First-principles data

Within rVV10, TiMoS2Se2 [Pm, no. 6] is found to have a DOS within ~0.4 eV of EF of 0.285 states/eV per atom.

A tantalum substitutional on hafnium (Ta_Hf) in hafnium tritelluride [P21/m, no. 11] (1-in-8 replacement) was studied in rVV10, where its DOS within ~0.4 eV of EF equals 0.308 states/eV per atom.